* gaseous isopropylamine (iPrNH2), C atom (bonded to 3 H and C; one of 2 alike), isolated molecule: RPBE ΔSCF on r2SCAN+rVV10 geometries C 1s binding energy (referenced to the vacuum level, calibrated to one measured line) 290.42 eV, C 1s chemical shift referenced to the carbon atom bonded to 4 H in the free CH4 molecule -0.42 eV
* bare Cu(111), C atom (in CO; bonded to O, and to 3 Cu of the surface) of reacted tricarbonyl(1,3-cyclohexadiene)ruthenium (split into C8H8O2Ru (on Cu) and CO (on Cu)), coverage 1.14 per nm²: RPBE ΔSCF on r2SCAN+rVV10 geometries (remark: its lab check passed, but had no case like this; other products may be lower) EB(C 1s) (EF = 0, calibrated to one experimental line) 285.54 eV